DFT results

Crystal & Space group & System & Functional & Remark & Ionization potential [eV] \\
\hline
BeZnTe$_2$(11$\bar{2}$0) & P3m1, #156 & 6.2 Å thick & HSE12s & - & 6.08 \\
SrS$_3$(010) & Aea2, #41 & 8.1 Å thick & v2-sregTM & - & 5.13 \\
CdHg$_4$Te$_5$(100) & Imm2, #44 & 4.6 Å thick & DFT (r2SCAN) & - & 5.28 \\
Cd$_4$ZnSeTe$_4$(100) & I$\bar{4}$m2, #119 & 4.5 Å thick & optPBE-vdW & - & 5.51 \\
Lu$_2$Si$_2$O$_7$(010) & P2$_1$/c, #14 & 5.3 Å thick & r2SCAN+rVV10 & - & 6.72 \\
CoRhF6 & R-3 & (11-20) surface, 9.9 Å film & DFT (r2SCAN) & - & 7.76 \\
Mg$_2$CdHgSe$_4$(11$\bar{2}$0) & P3m1, #156 & 10.7 Å thick & DFT (LDA) & - & 5.86 \\
In$_2$TeS & R3m, #160 & 2D slab, 3-layer & TASK & doubtful & 5.98 \\